YGaF6 (space group C2/m) by r2SCAN+rVV10 -> formation energy -3.62 eV/atom
C$_{11}$H$_{17}$NO$_{2}$ (space group P2$_{1}$, No. 4) by r2SCAN+rVV10 -> formation energy -0.23 eV/atom
LuCr$_{2}$Si$_{2}$ (space group I4/mmm, No. 139) by r²SCAN -> formation energy -0.52 eV/atom
HfZr2B6 (space group P6/mmm) by r²SCAN -> formation energy -1.06 eV/atom